formula & symmetry & system & method & remark & result \\
\hline
amorphous TiO$_2$ surface bearing 4.1 OH groups per nm² & - & TiCl4 adsorbed on a full inhibitor layer of acetic acid (bound by AcOH + OH* → C2H3O2* + H2O; 4.1 per nm²), less one molecule per cell,, 1.46 nm² cell & rev-vdW-DF2//r2SCAN+rVV10 & not checked against measurements; one patch of a glass that a learned potential made & ΔE$_{ads}$ for the molecularly adsorbed state (negative = stable) -0.66 eV \\
clean RuAl(110) & - & O atom (in CO; bonded to C) of reacted tricarbonyl(2,3-dimethylbutadiene)ruthenium (split into C8H10O2Ru (on Al and Ru) and CO (on Ru)), coverage 1.00 per nm² & PBEsol ΔSCF on r2SCAN+rVV10 geometries & not checked against measurements; other products may be lower & ΔE$_B$(O 1s) with Φ of the adsorbate-free surface added, referenced to the O site bonded to C in gaseous Ru(2,3-dimethylbutadiene)(CO)$_3$ -3.54 eV \\
α-Al2O3 & R-3c & H on O's site, in the growth that favours it most, with chemical potentials relative to the elements of -0.71 eV for H and -5.51 eV for O & r2SCAN with HSE06 band edges & not checked against measurements & ΔE$_f$(q = +1) with the Fermi energy at the VBM -3.26 eV; ΔE$_f$(q = 0) with the Fermi energy at the VBM 3.78 eV; ΔE$_f$(q = -1) with the Fermi energy at the VBM 10.93 eV; formation energy for E$_F$ in the middle of the band gap 0.79 eV \\
CH$_2$CHC_ads → CHCHC_ads + H_ads step on the Ru/Si-terminated surface of CsCl-type RuSi(110) & - & - & RPBE//rev-vdW-DF2 & not checked against measurements & Δ$_r$E for separately adsorbed species 0.39 eV \\
amorphous mixed oxide of indium, gallium and zinc in the atomic proportions 4:1:1 & - & Zn atom (bonded to 5 O at 2.00 to 2.16 Å), defect-free, quenched sample 3 & HSE06 on r2SCAN geometries & such values missed their lab check; a learned potential made the glass & ⁶⁷Zn quadrupole coupling constant (C_Q) 26.5 MHz \\
O-site F dopant in amorphous InGaZnO (In/Ga/Zn = 1/4/1) & - & at an O site originally bonded to Ga at 1.85 Å, Ga at 1.90 Å, Ga at 2.13 Å, Zn at 2.20 Å & DFT (r2SCAN) & a learned potential made the glass; not checked against measurements; one site in one model; in a larger cell the conduction band may take its electrons & E$_c$ − ε(+/-) -0.88 eV \\
rutile germania & P4$_2$/mnm & copper incorporated on the germanium sublattice & DFT (r2SCAN) & this charge state isn't settled & nearest-neighbour Cu–O distance, charge state -2 1.96 Å; Δr(Cu) from the lattice site, q = -2 0.00 Å \\
bare Cu(111) & - & reaction SiMe3Cl → C3H8ClSi* + H* (by C-H scission; SiMe3Cl = chlorotrimethylsilane), 0.88 nm² cell, gas at 10 Pa & transition-state theory on r2SCAN+rVV10 & this method missed its lab check on sticking probabilities; assumes that the H is carried off & log10(net TOF / s⁻¹) at 150 °C, without competing reactions -7.7; log10(net TOF / s⁻¹) at 250 °C, without competing reactions -6.1; log10(net TOF / s⁻¹) at 350 °C, without competing reactions -5.0; log10(net TOF / s⁻¹) at 450 °C, without competing reactions -4.2 \\
amorphous SiO2 with 4.1 OH per nm² & - & reaction [C4H10O2Si]H* + HfCl4 → [C4H10O2Si]HfCl3* + HCl at a full inhibitor layer of butyltrihydroxysilane (bound by Si(nBu)(OH)3 + H* → SiC4H11O2* + H2O; 2.8 per nm²), less one molecule per cell,, 1.45 nm² cell & ωB97M-V//r2SCAN+rVV10 & not checked against measurements; one patch of a glass that a learned potential made; the slab has a lower form & apparent barrier (transition state vs. separated reactants) -0.97 eV; activation barrier from the adsorbed state 0.79 eV; ΔE, separated reactants → adsorbed products -1.17 eV; overall reaction energy, separated reactants to separated products -0.81 eV \\
hydroxylated (0001) slab of hexagonal La$_2$O$_3$ (OH coverage: 10.0 nm⁻²) & - & surface O atom (bonded to H and 3 La; 0.2 Å below the adsorbate-free surface's top heavy atom) beside the adsorbed product of the step O-H* + MoO2Cl2 → O-MoO2Cl* + HCl, coverage 0.83 per nm² & r2SCAN ΔSCF on r2SCAN+rVV10 geometries & its lab check passed, but had no case like this; one of several forms of this termination; the surface is metastable, as it has a lower form; the product may have lower forms; a little less sure, as it converged slowly & E$_B$(O 1s) (adsorbate-free surface E$_{vac}$ = 0, calibrated to one experimental line) 534.34 eV \\
three-Ga-backed N dangling-bond trap near the SiO$_2$-on-GaN(1$\bar{1}$00) interface & - & 0.8 Å into the GaN from interface 1, total charge 0, reaction: N• + H2 → N-H + H & DFT (r2SCAN) & one path at one site in one model; the products have a lower arrangement; only H's modes are counted; not checked against measurements & ZPE(TS) − ZPE(initial state), H isotope -0.073 eV; ZPE correction to the forward barrier (D) -0.052 eV; ZPE(transition state) − ZPE(final state) for hydrogen -0.075 eV; ΔE$_{ZPE}$,rev (D) -0.053 eV; ZPE correction to the reaction energy (H) 0.002 eV; reaction-energy shift from zero-point motion for ²H 0.002 eV \\
gaseous Rh(MeCp)(C2H4) & - & name: (ethylene)(methylcyclopentadienyl)rhodium & ωB97M-V//ωB97X-D3(BJ) & - & spin multiplicity of the lowest electronic state 1 \\
B3 aluminium phosphide & - & - & PBEsol (partly with r2SCAN force constants) & - & maximum phonon frequency 14.6 THz; orientation-averaged slow shear wave velocity 4.13 km s⁻¹; directionally averaged fast transverse sound velocity 4.84 km s⁻¹; longitudinal speed of sound v$_L$ averaged over all directions 8.00 km s⁻¹ \\
polar orthorhombic (Pca21) Hf0.75Zr0.25O2 with uncompensated vacancies on 3.12% of the O sites & - & stress-free, one quasi-random Hf24Zr8O62 cell, single domain, axis 1 the long one and 3 along the polarization as counted from fluorite & DFT (LDA) & not checked against measurements & elastic stiffness constant C$_{44}$ 93 GPa; elastic stiffness constant C$_{55}$ 99 GPa; elastic stiffness constant C$_{66}$ 140 GPa \\
gas-phase dissociative electron attachment e⁻ + Hf(NMe2)2(NEtMe) → Hf(NMe2)2 + NEtMe⁻ & - & - & PBE0-D3(BJ)//ωB97X-D3(BJ) & not checked against measurements & 0 K thermochemical threshold energy 3.24 eV \\
(In, Li) co-doped anatase TiO$_2$ (1 In_Ti + 1 Li_i in 8 f.u.) & - & lowest arrangement found, stress-free, space group Cm, the ideal anatase cell's axes a ≤ b & PBEsol on r2SCAN+rVV10 geometries & this method missed its lab check & optical relative permittivity parallel to a 6.28; high-frequency dielectric constant along b 6.23; clamped-ion dielectric constant in the c direction 5.82 \\